{"formula": "ZnN2H4Te", "sg": "P21", "xc": "r2SCAN+rVV10 and r2SCAN", "electron Frohlich coupling": 0.895, "electron polaron binding [meV]": 32, "electron polaron mass [m_e]": 0.63, "mean longitudinal polar phonon [meV]": 35}
{"formula": "CaIn₂P₂", "sg": "#194", "xc": "r2SCAN with spin–orbit coupling", "remark": "The undoped crystal's own electrons and holes change the coefficient by 10 μV/K or more up to 10¹⁸ per cm³ at 900 K, and the second set's often at heavier doping and lower temperature too. Those values hang on the gap, and on giving electrons and holes the same relaxation time. r2SCAN usually makes a gap too narrow. HSE06 gives these bands a gap of 1.12 eV", "undoped Seebeck coefficient (600 K) [μV/K]": 89, "undoped Seebeck coefficient (900 K) [μV/K]": 57}
{"formula": "SnO", "sg": "Pmn21", "xc": "r2SCAN+rVV10 and r2SCAN", "strongest infrared line [cm-1]": 353, "strongest infrared line's intensity [km/mol]": 603, "total infrared intensity [km/mol]": 1693, "highest polar longitudinal frequency [cm-1]": 629}
{"formula": "BaZrTeO₆", "sg": "#163", "xc": "r2SCAN meta-GGA", "computed band gap [eV]": 3.51}
{"formula": "hexagonal ZnSe", "xc": "r2SCAN meta-GGA", "remark": "signs depend on the cell's orientation", "electrons' part of the Pockels coefficient (r33) [pm/V]": -2.44, "electrons' part of the Pockels coefficient (r13) [pm/V]": 1.01, "electrons' part of the Pockels coefficient (r51) [pm/V]": 0.99}
{"formula": "Ba₂Sr(BO₃)₂", "sg": "#12", "case": "T = 300 K", "xc": "r2SCAN meta-GGA", "frequency below which heat is carried in 100 nm grains (50%) [cm-1]": 54, "frequency below which heat is carried in 100 nm grains (90%) [cm-1]": 204}
{"formula": "YAlTeO₆", "sg": "#163", "xc": "r2SCAN meta-GGA", "mean on site force constant (Y) [N/m]": 189, "mean on site force constant (Al) [N/m]": 321, "mean on site force constant (Te) [N/m]": 814, "mean on site force constant (O) [N/m]": 254}
{"formula": "Ho₃CuGeS₇", "sg": "#173", "case": "T = 300 K", "xc": "r2SCAN meta-GGA", "frequency below which heat is carried in 100 nm grains (50%) [cm-1]": 43, "frequency below which heat is carried in 100 nm grains (90%) [cm-1]": 95}
{"formula": "InSe₃", "sg": "#1", "case": "T = 600 K", "xc": "r2SCAN+rVV10", "frequency below which heat is carried in 100 nm grains (50%) [cm-1]": 30, "frequency below which heat is carried in 100 nm grains (90%) [cm-1]": 70}
{"formula": "CdI₂", "sg": "#166", "xc": "r2SCAN+rVV10", "mean on site force constant (Cd) [N/m]": 55, "mean on site force constant (I) [N/m]": 53}
{"formula": "Rb₂Te₂", "sg": "#189", "xc": "r2SCAN and r2SCAN+rVV10", "electronic permittivity": 4.00, "ionic permittivity": 1.84, "refractive index": 2.00, "birefringence": 0.635, "reflectance below the gap": 0.111, "electronic polarisability [Å³ per formula unit]": 22.3}
{"formula": "SrLa4ON4", "sg": "I4/m", "xc": "r2SCAN meta-GGA", "remark": "has imaginary modes; without LO-TO splitting", "highest zone-center phonon [cm⁻¹]": 403}
{"formula": "Mg6Bi2PN", "sg": "Fm-3m", "xc": "HSE06 with spin–orbit coupling", "undoped conductivity over relaxation time (300 K) [×10¹⁸ per Ω m s]": 6.7e-06, "undoped conductivity over relaxation time (600 K) [×10¹⁸ per Ω m s]": 0.0097, "undoped conductivity over relaxation time (900 K) [×10¹⁸ per Ω m s]": 0.15}
{"formula": "BaSr₂Y₆O₁₂", "sg": "#174", "xc": "r2SCAN meta-GGA", "static dielectric constant": 22.2}
{"formula": "rock-salt KH", "xc": "r2SCAN meta-GGA", "vibrational free energy (50 K) [meV/atom]": 65, "vibrational free energy (100 K) [meV/atom]": 62, "vibrational free energy (200 K) [meV/atom]": 47, "vibrational free energy (298 K) [meV/atom]": 25, "vibrational free energy (600 K) [meV/atom]": -79, "vibrational free energy (1000 K) [meV/atom]": -271}
{"formula": "Zn₂MoO₄(TeO₃)", "sg": "#4", "xc": "r2SCAN meta-GGA", "remark": "signs depend on the cell's orientation", "Pockels coefficient (r32) [pm/V]": 3.00, "Pockels coefficient (r43) [pm/V]": 1.59, "Pockels coefficient (r52) [pm/V]": 1.56, "Pockels coefficient (r41) [pm/V]": 1.29, "Pockels coefficient (r12) [pm/V]": 1.16, "Pockels coefficient (r63) [pm/V]": 0.75}
{"formula": "Li₄Ta₃NbO₁₂", "sg": "#146", "xc": "r2SCAN meta-GGA", "static dielectric constant": 37.9}
{"formula": "AuGeP", "sg": "#5", "xc": "r2SCAN meta-GGA", "vibrational free energy (50 K) [meV/atom]": 39, "vibrational free energy (100 K) [meV/atom]": 35, "vibrational free energy (200 K) [meV/atom]": 18, "vibrational free energy (298 K) [meV/atom]": -9, "vibrational free energy (600 K) [meV/atom]": -134, "vibrational free energy (1000 K) [meV/atom]": -357}
{"formula": "CaAg₂PdF₆", "sg": "#12", "case": "n-type carriers", "xc": "HSE06 with spin–orbit coupling", "remark": "The electrons are so heavy that they may hop rather than move in bands, which the calculation assumes", "highest power factor over relaxation time (300 K) [×10¹⁰ W/(m K² s)]": 11, "highest power factor over relaxation time (600 K) [×10¹⁰ W/(m K² s)]": 9.7, "highest power factor over relaxation time (900 K) [×10¹⁰ W/(m K² s)]": 7.8}
{"formula": "YScV₂O₈", "sg": "#119", "xc": "r2SCAN meta-GGA", "rms displacement along one axis at 298 K (Y) [Å]": 0.072, "rms displacement along one axis at 298 K (Sc) [Å]": 0.084, "rms displacement along one axis at 298 K (V) [Å]": 0.072, "rms displacement along one axis at 298 K (O) [Å]": 0.102}
{"formula": "ScGe", "sg": "#63", "case": "T = 300 K", "xc": "r2SCAN meta-GGA", "cubic forces at classical thermal displacements percent of harmonic": 14, "four phonon percent of heat carrying phonons scattering": 9, "tunnelling percent of conductivity": 1}
{"formula": "YbOBr", "sg": "#129", "case": "T = 300 K", "xc": "r2SCAN+rVV10", "lattice thermal conductivity (a) [W/(m K)]": 8.6, "lattice thermal conductivity (b) [W/(m K)]": 8.6, "lattice thermal conductivity (c) [W/(m K)]": 0.64}
{"formula": "Sr₃Al₂Si₂", "sg": "#71", "xc": "HSE06 with spin–orbit coupling", "undoped Seebeck coefficient (a, 300 K) [μV/K]": -9, "undoped Seebeck coefficient (a, 600 K) [μV/K]": -18, "undoped Seebeck coefficient (a, 900 K) [μV/K]": -24, "undoped Seebeck coefficient (b, 300 K) [μV/K]": 9, "undoped Seebeck coefficient (b, 600 K) [μV/K]": 14, "undoped Seebeck coefficient (b, 900 K) [μV/K]": 17}
{"formula": "SrPdF₆", "sg": "#148", "case": "n-type carriers", "xc": "r2SCAN with spin–orbit coupling", "remark": "The electrons are so heavy that they may hop rather than move in bands, which the calculation assumes", "Seebeck coefficient at 300 K (doping 1e+18 per cm³) [μV/K]": -779, "Seebeck coefficient at 300 K (doping 1e+19 per cm³) [μV/K]": -580, "Seebeck coefficient at 300 K (doping 1e+20 per cm³) [μV/K]": -383, "Seebeck coefficient at 300 K (doping 1e+21 per cm³) [μV/K]": -191}